Crystal; Space group; Method; Electronic density of states near the Fermi level (within about 0.4 eV) [states/eV per atom]
Sr-Mg-Rh compound SrMgRh4; No. 216; DFT (r2SCAN); 1.020